Simulation summary

formula	symmetry	system	theory	result	experiment
BaAgAu2	R-3m, rhombohedral	197Au Mössbauer spectrum	r2SCAN	gold quadrupole splitting Δ 2.23 mm/s; gold electric field gradient (Vzz) 21.0 ×10²¹ V/m²; EFG asymmetry parameter η at the Au site 0.00	-
ScCoIrSi2	I-4m2, tetragonal	193Ir Mössbauer spectrum	r2SCAN	iridium quadrupole splitting Δ 0.54 mm/s; iridium electric field gradient (Vzz) 3.53 ×10²¹ V/m²; EFG asymmetry parameter η at the Ir site 0.00	-
BaPtSbO6	P312, trigonal	-	r2SCAN	Curie point temperature 18 K; magnetic transition temperature (MFA) 29 K; θCW 29 K	-
MnPt6Au	P4/mmm, tetragonal	197Au Mössbauer spectrum	r2SCAN	gold quadrupole splitting Δ 0.33 mm/s; gold electric field gradient (Vzz) 3.07 ×10²¹ V/m²; EFG asymmetry parameter η at the Au site 0.00	-
Na	Im-3m, cubic	-	AM05	bulk modulus B0 7 GPa	bulk modulus 6.8 GPa (bcc, 298 K)
Ba2Cu2O3	C2/m, monoclinic	-	GW (G0W0@r2SCAN)	computed band-gap energy 3.70 eV	-
CrPd6Au	P4/mmm, tetragonal	-	r2SCAN	gold electric field gradient (Vzz) 2.34 ×10²¹ V/m²; EFG asymmetry parameter η at the Au site 0.00	-
Mn3ZnGa2	P4/mmm, tetragonal	-	r2SCAN+SOC	magneto-crystalline anisotropy energy density K_MCA -0.25 MJ/m³; E_MCA -0.044 meV per magnetic atom	-